DFT results

At the r2SCAN+U level, AgMnF5 in P-1 shows a free-carrier plasma frequency of 1.28 eV, a root-mean-square Fermi velocity of 2.08 ×10⁵ m/s, a ρλ of 65.8 ×10⁻¹⁶ Ω m², an ωp,min of 0.63 eV, an ωp,max of 1.96 eV and a product of bulk resistivity and mean free path (ρ0λ) along the optimal axis of 30.0 ×10⁻¹⁶ Ω m².
According to r²SCAN, Nb2Cr3Mn in P63/mmc has a free-carrier plasma frequency of 1.72 eV, a root-mean-square Fermi velocity of 1.42 ×10⁵ m/s, a ρλ of 25.8 ×10⁻¹⁶ Ω m², an ωp,min of 1.62 eV, an ωp,max of 1.77 eV and a product of bulk resistivity and mean free path (ρ0λ) along the optimal axis of 24.8 ×10⁻¹⁶ Ω m².
According to r²SCAN, BaAg5Ga2 in Immm has a free-carrier plasma frequency of 5.09 eV, a root-mean-square Fermi velocity of 7.34 ×10⁵ m/s, a ρλ of 14.6 ×10⁻¹⁶ Ω m², an ωp,min of 3.83 eV, an ωp,max of 5.71 eV and a product of bulk resistivity and mean free path (ρ0λ) along the optimal axis of 11.4 ×10⁻¹⁶ Ω m².
At the r²SCAN level, SrRh6Si3As in P-6m2 shows a free-carrier plasma frequency of 3.36 eV, a root-mean-square Fermi velocity of 4.51 ×10⁵ m/s, a ρλ of 20.2 ×10⁻¹⁶ Ω m², an ωp,min of 3.34 eV, an ωp,max of 3.39 eV and a product of bulk resistivity and mean free path (ρ0λ) along the optimal axis of 19.8 ×10⁻¹⁶ Ω m².
According to r²SCAN, HfZrRh in Cmcm has a free-carrier plasma frequency of 3.88 eV, a root-mean-square Fermi velocity of 4.00 ×10⁵ m/s, a ρλ of 14.2 ×10⁻¹⁶ Ω m², an ωp,min of 3.30 eV, an ωp,max of 4.44 eV and a product of bulk resistivity and mean free path (ρ0λ) along the optimal axis of 11.6 ×10⁻¹⁶ Ω m².
According to r²SCAN, Sc2Cr4Ni3C3 in C2/c has a free-carrier plasma frequency of 1.95 eV, a root-mean-square Fermi velocity of 1.63 ×10⁵ m/s, a ρλ of 23.0 ×10⁻¹⁶ Ω m², an ωp,min of 1.36 eV, an ωp,max of 2.25 eV and a product of bulk resistivity and mean free path (ρ0λ) along the optimal axis of 18.5 ×10⁻¹⁶ Ω m².
At the r²SCAN level, Ag6SnBi in P-6m2 shows a free-carrier plasma frequency of 5.40 eV, a root-mean-square Fermi velocity of 8.33 ×10⁵ m/s, a ρλ of 15.2 ×10⁻¹⁶ Ω m², an ωp,min of 5.36 eV, an ωp,max of 5.48 eV and a product of bulk resistivity and mean free path (ρ0λ) along the optimal axis of 14.4 ×10⁻¹⁶ Ω m².
At the r²SCAN level, Cs4Na3CeF12 in Im-3m shows a free-carrier plasma frequency of 0.41 eV, a root-mean-square Fermi velocity of 0.40 ×10⁵ m/s, a ρλ of 140 ×10⁻¹⁶ Ω m² and a transport spin polarisation of -100 %.
At the r²SCAN level, Lu2Co3Ga9 in Cmcm shows a free-carrier plasma frequency of 3.02 eV, a root-mean-square Fermi velocity of 3.98 ×10⁵ m/s, a ρλ of 23.1 ×10⁻¹⁶ Ω m², an ωp,min of 2.30 eV, an ωp,max of 3.41 eV and a product of bulk resistivity and mean free path (ρ0λ) along the optimal axis of 18.7 ×10⁻¹⁶ Ω m².
At the r2SCAN+rVV10 level, Ba2Pt3AgBi4 in P-4m2 shows a free-carrier plasma frequency of 3.60 eV, a root-mean-square Fermi velocity of 5.50 ×10⁵ m/s, a ρλ of 22.9 ×10⁻¹⁶ Ω m², an ωp,min of 2.48 eV, an ωp,max of 4.05 eV and a product of bulk resistivity and mean free path (ρ0λ) along the optimal axis of 18.7 ×10⁻¹⁶ Ω m².
At the r²SCAN level, CuAg14Zn in Amm2 shows a free-carrier plasma frequency of 7.29 eV, a root-mean-square Fermi velocity of 11.6 ×10⁵ m/s, a ρλ of 11.4 ×10⁻¹⁶ Ω m², an ωp,min of 6.70 eV, an ωp,max of 7.71 eV and a product of bulk resistivity and mean free path (ρ0λ) along the optimal axis of 10.2 ×10⁻¹⁶ Ω m².
At the r²SCAN level, Cr3CAs in Cmcm shows a free-carrier plasma frequency of 1.71 eV, a root-mean-square Fermi velocity of 2.17 ×10⁵ m/s, a ρλ of 38.3 ×10⁻¹⁶ Ω m², an ωp,min of 1.23 eV, an ωp,max of 2.11 eV and a product of bulk resistivity and mean free path (ρ0λ) along the optimal axis of 26.4 ×10⁻¹⁶ Ω m².
According to r2SCAN+rVV10, Y4SbAsTe2 in P2/m has a free-carrier plasma frequency of 3.74 eV, a root-mean-square Fermi velocity of 6.12 ×10⁵ m/s, a ρλ of 22.8 ×10⁻¹⁶ Ω m², an ωp,min of 3.37 eV, an ωp,max of 3.92 eV and a product of bulk resistivity and mean free path (ρ0λ) along the optimal axis of 20.9 ×10⁻¹⁶ Ω m².
According to r2SCAN+rVV10, VSe2 in R-3m has a free-carrier plasma frequency of 1.61 eV, a root-mean-square Fermi velocity of 2.19 ×10⁵ m/s, a ρλ of 65.2 ×10⁻¹⁶ Ω m², an ωp,min of 0.26 eV, an ωp,max of 1.96 eV and a product of bulk resistivity and mean free path (ρ0λ) along the optimal axis of 44.5 ×10⁻¹⁶ Ω m².
At the r²SCAN level, YSc3Ga4 in P4/mmm shows a free-carrier plasma frequency of 3.93 eV, a root-mean-square Fermi velocity of 5.39 ×10⁵ m/s, a ρλ of 19.3 ×10⁻¹⁶ Ω m², an ωp,min of 3.78 eV, an ωp,max of 4.00 eV and a product of bulk resistivity and mean free path (ρ0λ) along the optimal axis of 19.2 ×10⁻¹⁶ Ω m².
At the r²SCAN level, Zr2Ni2Zn in P4/mbm shows a free-carrier plasma frequency of 3.75 eV, a root-mean-square Fermi velocity of 3.32 ×10⁵ m/s, a ρλ of 12.9 ×10⁻¹⁶ Ω m², an ωp,min of 3.26 eV, an ωp,max of 4.57 eV and a product of bulk resistivity and mean free path (ρ0λ) along the optimal axis of 10.0 ×10⁻¹⁶ Ω m².